Calculated properties

At the PBEsol ΔSCF on r2SCAN+rVV10 geometries level, a surface Al atom (bonded to 3 O, and to I of the adsorbate; 0.5 Å above the adsorbate-free surface's top heavy atom) beside reacted HI (split into I (on Al) and H (on O)) on bare α-Al2O3(0001) (coverage 0.73 per nm²) (remark: its lab check passed, but had no case like this; other products may be lower) shows a XPS chemical shift of Al 2p3/2 from the substrate component of 0.01 eV.